Computed values

Compound & Space group & System & Functional & Averaged surface energy E$_{surf}$ [J/m2] & Isotropic part of the mean tensile surface stress [N/m] \\
\hline
La$_{2}$Co$_{3}$NiP$_{4}$ & P-4m2 & (101) facet, 2 La termination above NiP and, on the other side, CoP termination above Co & r²SCAN & 1.54 & 1.6 \\
Sr4Ti4O11 & Amm2 & (011) surface, ending in half a plane of O over Sr2Ti2O and, on the other side, ending in half a plane of O over Sr2Ti2O2 & r²SCAN & 1.34 & 0.2 \\